1. bare Cu(111), reaction [C6H5S]* + HfCp(NMe2)3 → NMe2* + [C6H5S]Hf(C5H5)(NMe2)2 (HfCp(NMe2)3 = (cyclopentadienyl)tris(dimethylamido)hafnium) at a full inhibitor layer of benzenethiol (bound by PhSH → C6H5S* + ½ H2; 5.4 per nm²), 1.48 nm² cell: r²SCAN+rVV10 (remark: not checked against measurements; a surface atom is drawn up, over an unknown barrier) ΔE, separated reactants → adsorbed products 1.17 eV, reaction energy to the fully separated products, referenced to the separated reactants 2.70 eV